* Ni₃Cu₂Al₅ (R3̄m): DFT-r2SCAN E_form -0.51 eV/atom